Simulation summary

Crystal & experiment & Method & Remark & Result \\
\hline
Pmc21 AlInN2(110) [wurtzite (10-10)] on I4/mmm Bi2O2Te(112) & - & r2SCAN+rVV10 with HSE06 band edges & - & valence offset (film less substrate) -1.37 eV \\
Fm-3m Cs2PtCl6(111) on P63/mmc MoTe2(0001) & - & r2SCAN+rVV10 with HSE06 band edges & - & valence offset (film less substrate) -2.32 eV; conduction offset (film less substrate) -0.37 eV \\
HfO2(100) [Pca21]/NiTiO3(10-11) [R-3] heterojunction & - & r2SCAN+rVV10 with HSE06 band edges & - & valence offset (film less substrate) -0.48 eV; conduction offset (film less substrate) 1.40 eV \\
LaAlO3(110) [Pm-3m]/InGaSb2(100) [P-4m2] [zincblende (110)] heterojunction & - & r2SCAN+rVV10 with HSE06 band edges & - & valence offset (film less substrate) -3.33 eV; conduction offset (film less substrate) 1.43 eV \\
ZrO2(111) [Fm-3m]/SrMg2N2(0001) [P-3m1] heterojunction & - & r2SCAN+rVV10 with HSE06 band edges & - & valence offset (film less substrate) -2.89 eV; conduction offset (film less substrate) -0.84 eV \\
P42/nmc ZrO2(100) on F-43m SiC(110) & the interface of ZrO2 with SiC (4H): conduction band offset 1.6 eV (ZrO2's edge is the higher) & r2SCAN+rVV10 with HSE06 band edges & - & valence offset (film less substrate) -3.39 eV; conduction offset (film less substrate) 0.08 eV \\
CdSnP2(110) [I-42d]/AlInP2(112) [P-4m2] [zincblende (110)] heterojunction, lattice match 3 & - & r2SCAN+rVV10 & not checked against measurements & valence offset (film less substrate) 0.29 eV; conduction offset (film less substrate) -0.68 eV \\
BaAgSb(0001) [P63/mmc]/InP(111)B [F-43m] heterojunction & - & r2SCAN+rVV10 with HSE06 band edges & - & valence offset (film less substrate) 1.09 eV; conduction offset (film less substrate) 0.06 eV \\
F-43m BeTe(111)B on P-6m2 InSe(0001) & - & r2SCAN+rVV10 with HSE06 band edges & - & valence offset (film less substrate) 1.02 eV; conduction offset (film less substrate) 2.30 eV \\
La2O3(01-11) [P-3m1]/GeSe(100) [Pnma] heterojunction & - & r2SCAN+rVV10 with HSE06 band edges & - & valence offset (film less substrate) -2.50 eV; conduction offset (film less substrate) 1.45 eV \\
Cmc21 Si2N2O(110) on R-3c ScBO3(10-11) & - & r2SCAN+rVV10 with HSE06 band edges & - & valence offset (film less substrate) 0.97 eV; conduction offset (film less substrate) 1.30 eV \\
Cu2SiSe3(010) [Cc]/RbF(100) [Fm-3m] heterojunction & - & r2SCAN+rVV10 with HSE06 band edges & - & valence offset (film less substrate) 1.82 eV; conduction offset (film less substrate) -4.50 eV \\
MnS(100) [Fm-3m]/AlP(110) [F-43m] heterojunction & - & r2SCAN+rVV10 with HSE06 band edges & - & valence offset (film less substrate) -0.07 eV; conduction offset (film less substrate) 0.49 eV \\
BAs(111)B [F-43m]/ScAl3N4(010) [Cm] [wurtzite (11-20)] heterojunction & - & r2SCAN+rVV10 with HSE06 band edges & - & valence offset (film less substrate) 2.93 eV; conduction offset (film less substrate) -0.35 eV \\
I-42d AgInSe2(101) on I-42d CdGeAs2(101), fit 2 & - & r2SCAN+rVV10 with HSE06 band edges & this method missed its lab check & valence offset (film less substrate) -0.39 eV; conduction offset (film less substrate) 0.04 eV \\
Ge4As2Te7(0001) [R-3m]/BaTiF6(11-20) [R-3m] heterojunction & - & r2SCAN+rVV10 with HSE06 band edges & - & valence offset (film less substrate) 6.04 eV \\